| Compound | System | Method | Remark | Result |
|---|---|---|---|---|
| antiparallel SnSe₂/GaSe heterobilayer with AbbA AcB stacking (SnSe₂ on top) | anion positions in capital letters, lowest plane first, strained to remove the lattice mismatch | optB86b-vdW | not checked against measurements; sensitive to the choice of valence shells | energy relative to AbbA BaC stacking 74.96 meV per unit cell; interlayer spacing between the facing atomic planes 3.810 Å |
| perovskite SrZrO3 | (110) film at -2% biaxial strain, space group Pnma, pseudocubic axes a ≤ b | PBEsol on r2SCAN+rVV10 geometries | not checked against measurements | mean Born effective charge of O along a -2.80 e; mean Born effective charge of O along b -2.80 e; mean Born effective charge of O along c -2.82 e |
| glassy In₂O₃ | O atom (bonded to 4 In; 3.18 Å from the defect) at an O vacancy holding two H (charge 0; as two H on metals; the missing O was bonded to 4 In; nearest metals In at 2.1 Å, In at 2.4 Å, In at 2.7 Å, In at 2.8 Å and In at 3.5 Å) | HSE06 on r2SCAN geometries | such values missed their lab check; a learned potential made the glass; includes a lasting rearrangement of the glass | quadrupole coupling C_Q of ¹⁷O -3.31 MHz |
| the reaction CHCHCHCHCHO* → CHCHCHCCHO* + H* on Ir(111) | - | rev-vdW-DF2 | not checked against measurements | reaction energy (each species adsorbed separately) -0.20 eV |
| monoclinic hafnium oxide | interstitial C atom (Cᵢ), charge +4, C1 symmetry, local vibrational mode: the highest of 4 | r2SCAN | its lab check passed, but had no case like this; the structure may be metastable in r2SCAN | harmonic wavenumber 1100 cm-1; harmonic wavenumber (¹³C in place of ¹²C at the defect's C) 1066 cm-1; harmonic wavenumber (¹⁸O in place of ¹⁶O at an O 1.39 Å from the defect's C) 1095 cm-1 |
| gas-phase reaction Ru(cyclo[CHCHCHCHN])(EtCp) + Si(OH)(NH2)3 → Ru(OSi(NH2)3)(EtCp) + cyclo[CHCHCHCHNH] | second reactant: a molecular model of a silanol on nitride; surface modeled: silicon nitride | PW6B95-D3(BJ)//ωB97X-D3(BJ) | not checked against measurements; the saddle lies below the separated products; another of the model's groups binds in the highest saddle, which may lie too low; part of the path wasn't followed, so the barrier may be higher | activation enthalpy at 298 K (from separated reactants, singlet path) 78.3 kJ/mol |
| oxidation of the Si–Si bond in the silicon cluster model SiF₃–Si(SiH₃)₃ by aqueous peracetic acid | extra explicit H2O: 3, etchant: 1 mol/L, reaction type: multistep oxidation | PBE0-D3(BJ)/SMD//B3LYP-D4 | this method missed its lab check | Gibbs energy of the reactant complex relative to the separated reactants (25 °C) 29.6 kJ/mol; Gibbs energy of the first transition state relative to the separated reactants (Si-O forms and H transfer, 25 °C) 37.7 kJ/mol; Gibbs energy of the intermediate relative to the separated reactants (adduct, 25 °C) 23.9 kJ/mol; Gibbs energy of the second transition state relative to the separated reactants (Si-O forms, Si-Si breaks, O-O breaks and H transfer, 25 °C) 36.4 kJ/mol; Gibbs energy of the product complex relative to the separated reactants (25 °C) -463.2 kJ/mol |
| an adatom of Ti on the Se face on free-standing monolayer WSSe (Janus 2H) | - | r2SCAN+rVV10 | the same atoms are lower as another defect; not checked against measurements | binding energy of the free neutral atom to the sheet (positive if bound) 1.47 eV |
| the aqueous conversion of [Cu(C2H8N2)(OH)(H2O)2]⁺ (square pyramidal, doublet, ligand bound by 2 amine N) to [Cu(C2H8N2)(OH)(H2O)]⁺ (square planar, doublet, ligand bound by 2 amine N) | balanced by liquid water; ligand, in any protonation state: ethylenediamine | LC-ωPBE-D3(BJ)/SMD//B3LYP-D4 with no outer waters | not checked against measurements | standard Gibbs energy change at 25 °C -3.2 kJ/mol |
| amorphous Si₃N₄ with 4.3 NH₂ and 4.3 NH per 100 Å² of surface | Hf(NO3)4 adsorbed on a full inhibitor layer of acetylacetone (enol) (bound by Hacac + NH2* → C5H7O2* + NH3; 3.4 per nm²), 1.16 nm² of surface per supercell | ωB97M-V//r2SCAN+rVV10 | not checked against measurements; one patch of a glass that a learned potential made; the slab has a lower form | molecular adsorption energy (negative if bound) -1.61 eV |
| Si-Si bond oxidation by H₂SO₅ in water (silicon cluster model SiH₂(SiH₃)-SiH₃) | one-step oxidation by 1 molar preassociated etchant with 3 added explicit waters | B3LYP-D4/C-PCM | this method missed its lab check | Gibbs energy rise at 25 °C (between the two points that set ωB97M-V's barrier) 110.8 kJ/mol |
| F on O's site in amorphous InGaZnO4 (cooled at 3 K/ps) | at an O site originally bonded to Ga at 1.85 Å, Zn at 1.96 Å, In at 2.16 Å, In at 2.38 Å, Fermi level at the conduction band minimum, against ½F2 and ½O2 | r2SCAN | a learned potential made the glass; not checked against measurements; one site in one model | formation energy (charge +1) -0.25 eV |